Cu2InGaTe4 (space group I-4) by r2SCAN + SOC (remark: The undoped crystal's own electrons and holes change the coefficient by 10 μV/K or more up to 10¹⁸ per cm³ at 600 K and up to 10¹⁹ at 900 K, and the second set's often at heavier doping and lower temperature too. Those values, of which some even have their sign reversed, hang on the gap, and on giving electrons and holes the same relaxation time. r2SCAN usually makes a gap too narrow. HSE06 gives these bands a gap of 1.00 eV) -> Seebeck coefficient α at room temperature without doping -566 μV/K, Seebeck coefficient α at 600 K without doping -272 μV/K, Seebeck coefficient α at 900 K without doping -169 μV/K
Mg3NF3 (space group Pm-3m, no. 221), negative charge carriers (e⁻) by HSE06 + SOC -> 900 K Seebeck coefficient when doped to 1e+18 carriers per cubic centimeter -520 μV/K, 900 K Seebeck coefficient when doped to 1e+19 carriers per cubic centimeter -324 μV/K, 900 K Seebeck coefficient when doped to 1e+20 carriers per cubic centimeter -145 μV/K
CaZrTeO6 (space group P-31c, no. 163) by r2SCAN -> optical dielectric constant 3.56, ε_ionic 8.55, refr. index 1.89, linear birefringence 0.247, normal-incidence reflectance below the band gap 0.094, αe 13.5 Å³ per formula unit
beta-lithium phosphate by r2SCAN -> highest linear electro-optical (Pockels) coefficient 0.98 pm/V, maximum electro-optic figure of merit n³r 3.80 pm/V, largest n³r divided by the dielectric constant along the field 0.66 pm/V